Computed values

Compound	Space group	Case	Functional	Remark	Substitution energy [eV]
Mg3Ga	Pmmn	Sn-on-Ga substitution, 1 out of 8	DFT-r2SCAN	-	0.1
La2Pt2Ge3	P21/m	K-on-La substitution (9-fold site), 1 out of 8	DFT-HSE06	-	2.9
ScHf2Zn9	C2/m	Cd-on-Zn substitution (site 2 of 3), 1 out of 27	DFT-PBEsol	-	0.4
GeBiTe3	P-31m	Sn-on-Bi substitution, 1 out of 6	r2SCAN+D3(BJ)	-	0.2
La4SnAsS2	P2/m	Si-on-As substitution, 1 out of 4	r2SCAN+SOC	doubtful: it includes the strain energy of another functional's geometry	2.3
Cd2HgS3	P1	Bi-on-Cd substitution (site 2 of 3), 1 out of 12	DFT-PBEsol	-	1.9
zinc blende GaN	-	W-on-Ga substitution, 1 out of 16	DFT-r2SCAN	-	4.4
Ti2TaNbN4	I4/mmm	C-on-N substitution (next to 1 Nb, 1 Ta and 4 Ti), 1 out of 20	DFT-r2SCAN	-	1.0
V4Ru3Co	P4/mmm	Fe-on-Ru substitution (8-fold site), 1 out of 12	DFT-r2SCAN	-	0.4
CrWN2	Cm	V substituting for Cr, 1 in 8	DFT-r2SCAN	doubtful: it includes the strain energy of another functional's geometry	-0.8
Ga5AlP5As	P3m1	Sn-on-P substitution (site 1 of 5), 1 out of 15	PBEsol+D3	doubtful: it includes the strain energy of another functional's geometry	1.8
Ag2CdSiS2Se2	C2	Te-on-Se substitution, 1 out of 8	r2SCAN+D3(BJ)	-	0.6
Ge3N4	I41/amd	Mn-on-Ge substitution (6-fold site), 1 out of 12	DFT-HSE06	doubtful: it includes the strain energy of another functional's geometry	-0.4
ζ′-Au5Sn	-	vanadium-on-Sn substitution, 1 out of 4	SevenNet-l3i5 (machine-learned potential)	-	0.3
antiperovskite Rb3AuO	-	Cl-on-O substitution, 1 out of 7	SevenNet-0 (machine-learned potential)	-	-1.2
U2RhC2	I4/mmm	Si-on-C substitution, 1 out of 10	BEEF-vdW	doubtful: it includes the strain energy of another functional's geometry	2.0
In2GaAl3P6	Pm	Ge-on-In substitution (site 2 of 2), 1 out of 4	r2SCAN+D3(BJ)	-	1.4
C14 TiCr2	P63/mmc	Pd substituting for Cr (6-fold site), 1 in 24	r2SCAN+rVV10	-	-0.3
Mn4RuCo3	Pmmm	Zn-on-Co substitution (site 1 of 2), 1 out of 12	optPBE-vdW	doubtful: it includes the strain energy of another functional's geometry	0.5
Cs2MgCdP2	P-4m2	Ag substituting for Cd, 1 in 8	PET-OMat-S (machine-learned potential)	-	0.8
Cs2Na3LiAs2	Pm	Mg substituting for Na (next to 3 As, 1 Li and 2 Na), 1 in 12	DFT-PBEsol	-	0.2
AlB2-type ZrB2	-	W-on-Zr substitution, 1 out of 8	AM05	doubtful: it includes the strain energy of another functional's geometry	2.6
tetragonal WO3	P4/ncc	Te-on-W substitution, 1 out of 8	DFT-r2SCAN	-	6.3
LaRuPdSi2	I-4m2	Y substituting for La, 1 in 9	PET-MAD-S 1.6 (machine-learned potential)	-	-0.1